In2SeS [P-3m1, no. 164], atomically thin sheet, 1 monolayer / PBE+D3 / calculated energy gap 1.8 eV
2H-lead iodide, atomically thin sheet, N = 3 layers / PBE+D3(BJ) / energy of cleavage 0.2 J/m^2
Ta2Te [P4/nmm, no. 129], atomically thin sheet, N = 2 layers / rev-vdW-DF2 / average DOS within approximately ±0.2 eV of the Fermi level 0.727 states/eV per atom
Ni2GeSi [P2_1/m, no. 11], (010) surface plane, thickness t = 6.8 Å / PBEsol / work function 4.5 eV